First-principles data

1. Ba<sub>2</sub>SrHfTi<sub>2</sub>O<sub>9</sub> (Cmmm): vdW-DF average electron effective mass 0.76 m0
2. Ga<sub>4</sub>Al<sub>2</sub>P<sub>3</sub>As<sub>3</sub> (P3m1): GGA-PBEsol average electron effective mass 0.12 m0
3. WMoTe<sub>4</sub> (P-6m2): rSCAN average electron effective mass 0.48 m0
4. SiGe (P21/m): GGA-PBEsol average electron effective mass 0.26 m0
5. KMnCO<sub>3</sub>F (P-6m2): LDA (remark: not the ground state) average electron effective mass 2.53 m0
6. Ga<sub>3</sub>Al<sub>2</sub>N<sub>5</sub> (I-4m2): WC average electron effective mass 0.21 m0
7. TaNb<sub>2</sub>VO<sub>10</sub> (P-4): PW91 (remark: doubtful) average electron effective mass 1.06 m0
8. As<sub>3</sub>N<sub>5</sub> (Imm2): GGA-PBEsol average electron effective mass 0.23 m0
9. SnSSe (Cc): LDA average electron effective mass 0.25 m0
10. Rb4Pd3Ni3S8 (C2), +2% biaxial strain in the (001) plane, other dimensions held: GGA-PBE (remark: doubtful) average electron effective mass 1.09 m0
11. SrLaGaO<sub>4</sub> (I4mm), -1% strain applied along the [110] axis: GGA-PBEsol average electron effective mass 0.64 m0
12. Si<sub>2</sub>GeN<sub>4</sub> (P2<sub>1</sub>/m), (100) biaxial strain, ε = -1.2%: GGA-PBEsol (remark: doubtful) average electron effective mass 0.57 m0